Simulation summary

| compound | symmetry | method | remark | heat of formation [eV per atom] |
|---|---|---|---|---|
| Ge3As2P | C2/m, No. 12 | rVV10 | - | -0.02 |
| HfPd2Au6 | C2/m, No. 12 | TM | doubtful: it includes the strain energy of another functional's geometry | -0.32 |